First-principles data

| Crystal | Symmetry | Case | Theory | Remark | Result |
|---|---|---|---|---|---|
| tetragonal MoNbCo2Si4 | No. 115 | - | SevenNet-0 (machine-learned potential) | without LO-TO splitting | top zone-centre optical mode 375 cm⁻¹ |
| K2NiF4-type calcium orthogermanate | - | -0.75% isotropic strain within the (100) plane | WC | - | average electron effective mass 0.43 m0 |
| monoclinic C6FI2N3O6 | No. 5 | P = 1 GPa | HSE06+D3 | - | calculated energy band gap 2.9 eV |
| hexagonal HfTiAsB | No. 186 | - | revTPSS | - | calculated energy band gap 0.0 eV |
| rhombohedral CdAsP | No. 160 | - | PET-OMAD-S (machine-learned potential) | without LO-TO splitting | top zone-centre optical mode 287 cm⁻¹ |
| tetragonal Ta7Ni | No. 139 | P = 1.5 GPa | r2SCAN | - | volumetric change -0.715 % |
| BaCuZnGe2 | I-4m2 | - | optB88-vdW | - | formation enthalpy -0.4 eV/atom |
| tetragonal La5As4Sb | No. 139 | -0.75% isotropic strain within the (001) plane | HSE06 | - | N(E) within ~0.2 eV of E_F 0.039 states/eV per atom |
| tetragonal Co3AgAu3 | No. 107 | - | EAM (force field) | without LO-TO splitting | top zone-centre optical mode 264 cm⁻¹ |
| monoclinic K2Cd2STeSe | No. 8 | +1.5% isotropic strain within the (001) plane | r2SCAN | - | energy difference ΔE with respect to the unstrained lattice 1.215 meV/atom; avg. in-plane stress (+ = tension) 0.491 GPa |
| monoclinic NiPt | No. 10 | under uniaxial strain of +2% in the [001] direction | PBEsol | - | distance from Pt to its farthest first-shell neighbor 2.783 Å; mean transverse strain ε_trans -0.582 % |
| trigonal Mo2IrO6 | No. 164 | P = 7.5 GPa | OFR2 | not the ground state | N(E) within ~0.2 eV of E_F 0.239 states/eV per atom; spin polarisation in the vicinity of the Fermi level -33.55 %; largest local magnetic moment (spin contribution) 1.702 Bohr magnetons |